First-principles data

MnNi$_{2}$O$_{6}$ [P-31m, no. 162]
functional: rVV10
enthalpy of formation: -1.17 eV atom⁻¹